{"compound": "Mn2FeSe4", "space_group": "I-42m, tetragonal", "method": "r²SCAN", "V/N [Å^3/atom]": 24.5}
{"compound": "Li7N2I", "space_group": "Fd-3m", "method": "r²SCAN", "V/N [Å^3/atom]": 13.4}
{"compound": "NiMnS2", "space_group": "P-3m1, trigonal", "method": "r²SCAN", "V/N [Å^3/atom]": 16.3}
{"compound": "Mg2TaWN5", "space_group": "Cm, monoclinic", "method": "r²SCAN", "V/N [Å^3/atom]": 11.3}
{"compound": "FeMoCl4", "space_group": "P-42c, tetragonal", "method": "r2SCAN+U+rVV10", "V/N [Å^3/atom]": 25.6}
{"compound": "LaMgPt", "space_group": "P-62m, hexagonal", "method": "r²SCAN", "V/N [Å^3/atom]": 23.5}
{"compound": "Ba3Ag2AuBi3", "space_group": "P-62m, hexagonal", "system": "spin-unpolarized", "method": "r²SCAN", "V/N [Å^3/atom]": 33.3}
{"compound": "Cr2TiS4", "space_group": "Cm, monoclinic", "method": "r²SCAN", "V/N [Å^3/atom]": 17.0}